Simulation summary

According to r2SCAN, Ru3Ir (P-6m2, hexagonal) has an electrical resistivity at 300 K of 8.0 micro-ohm cm.
At the PBEsol level, Li2YAlSeS3 (Pm, monoclinic) shows a hole eff. mass (directional harmonic avg.) of 0.458 mₑ, a Voigt–Reuss–Hill shear modulus of 34.32 GPa, a Young's modulus (Voigt–Reuss–Hill average) of 84.87 GPa, a VRH Poisson's ratio of 0.236 and an aggregate compressional wave velocity VP of 5.374 km s⁻¹.